DFT results

Q: What does r²SCAN give for Mg₂RuInGa₂ (space group C2/m, #12)?
A: The average nearest-neighbor distance around Ga (CN = 12) is 2.903 Å and the average nearest-neighbor distance around In (CN = 12) is 2.920 Å.

Task: estimate the SevenNet-0 (machine-learned potential) result for La₄As (space group Pm3̄m, #221).
Answer: G_Hill 9.68 GPa, Young's modulus E in the Hill approximation 26.78 GPa, stiffness matrix element C11 74.19 GPa, stiffness matrix element C12 19.85 GPa, stiffness matrix element C44 4.02 GPa and Hill-averaged Poisson ratio 0.382

Task: estimate the HSE result for BeHgS₂ (space group I4̄2d, #122).
Answer: m_e* 0.25 m_e

Q: What does HSE give for K₂Na₂OSe (space group P4mm, #99) (+1.6% biaxial strain in the (100) plane)?
A: The computed E_gap is 2.65 eV.

Task: estimate the GGA-PBEsol result for Ag₃As₁₁ (space group Cm, #8) (-2% biaxial strain in the (001) plane).
Answer: E_strained − E_unstrained 4.373 meV/atom

Task: estimate the r²SCAN result for BaSb₂O₆ (space group C2/m, #12).
Answer: formation energy -1.93 eV per atom

Task: estimate the LDA result for Hf₂IrAl₃ (space group R3̄m, #166).
Answer: V/N 16.1 Å³/atom

Q: What does TASK give for CaAl₂O₄ (space group Cmcm, #63)?
A: The m_e* is 0.77 m_e.

Task: estimate the r²SCAN+SOC result for MgScIrRh (space group F-43m).
Answer: electronic density of states near the Fermi level (within about 0.2 eV) 0.395 states/eV per atom

Q: What does HSE give for TiP-type ZrAs (space group P63/mmc) (started as P63/mmc) (remark: doubtful: it includes the strain energy of another functional's geometry)?
A: The formation energy is -1.35 eV per atom.

Q: What does HSE give for MoPt₃Al₂ (space group P4/mmm, #123)?
A: The computed E_gap is 0.00 eV.

Q: What does optB86b-vdW give for RbKLiAs (space group P2₁/m, #11)?
A: The V/N is 31.5 Å³/atom.